According to r2SCAN+rVV10, the reaction NH3(g) → NH2* + H* (dissociative adsorption; NH2 goes to the In atom and H to the P atom) at two bonded surface atoms (bare In and bare P) on clean InP(110) (1.47 nm² cell) has a length of the new N-In bond in the product of 2.23 Å and a length of the new H-P bond in the product of 1.42 Å.